First-principles data

We ran PBEsol on a neutral vacant Zr site (site 1 of 2) in hexagonal PdZrAs (space group P6₃/mmc, no. 194) (36-atom cell, from the pure elements) and found that its formation energy E_f is 2.66 eV.
When cubic PdPtZrMg (space group F4̄3m, no. 216) is calculated with EAM (force field) (remark: without LO-TO splitting), the highest optical phonon frequency at Γ is 312 cm^-1.
We ran HSE06 on rhombohedral Zn₄SSe₂Te (112̄0) (space group R3m, no. 160) (6.0 Å film) and found that its computed minimum direct energy gap is 2.858 eV.
When a neutral vacant Ca site (13-fold site) in orthorhombic PbCa₂ (space group Pnma, no. 62) (24-atom cell) is calculated with PBEsol, the average outward displacement of the defect's nearest neighbors is -0.097 Å and the largest atomic shift in the host crystal is 0.632 Å.
We ran HISS on rhombohedral RuFe₂B₃ (space group R32, no. 155) (remark: doubtful: the result may have an error that comes from the set-up or the analysis) and found that its largest normal-mode wavenumber at the simulation cell's Brillouin-zone center is 756.9 cm^-1.
We ran r2SCAN on a film with its surfaces parallel to the (001) planes of TaMgGe (about 14 Å thick (on the ordered crystal's own axes), with Al for the outermost Mg) and found that its vacuum work function is 4.46 eV.
When a neutral vacant Cu site in hexagonal CuAuY₂Si₂ (space group P6̄m2, no. 187) (24-atom cell) is calculated with r2SCAN, the N(E) within ~0.4 eV of E_F is 0.372 states/eV per atom.
We ran PBEsol on monoclinic ordered Sn₀.₂₅Si₁.₇₅C (space group Cm, no. 8) and found that its mass per unit volume is 3.713 g cm⁻³, its ⟨d_NN⟩ is 1.982 Å, its cell parameter a is 13.01 Å, its b is 3.143 Å, its lattice constant c is 8.337 Å and its β (conventional cell) is 107.6 °.